Computed values

When AlB2-type NbB2 (P6/mmm) (+2% uniaxial strain along [0001]) is calculated with rev-vdW-DF2, the density of states within about 0.2 eV of the Fermi level is 0.349 states/eV per atom and the mean Fermi velocity is 8.272 10⁵ m/s.

When Cu2CaP2 (I4/mmm) is calculated with TPSS, the density of states within about 0.2 eV of the Fermi level is 0.307 states/eV per atom.